| Crystal | Symmetry | System | Functional | Remark | Result |
|---|---|---|---|---|---|
| K3NaTe2O6 | P-3 | - | DFT-LDA | - | hole conductivity effective mass (directional harmonic mean) 2.042 m₀ |
| TiTa2Si6 | C222 | - | vdW-DF2 | doubtful: it includes the strain energy of another functional's geometry | formation enthalpy -0.08 eV atom⁻¹ |
| MgHg₂ | I4/mmm, #139 | neutral Hg vacancy (VHg), 27-atom cell, Hg-rich | SevenNet-0 (machine-learned potential) | doubtful: it relaxed to a cell whose proportions differ from the given one's by over 8% | E_form -0.05 eV |
| Ga2CO | Cm | - | revPBE+D3 | - | density of electronic states g(E) within roughly 0.4 eV on either side of the Fermi level 0.106 states/eV per atom |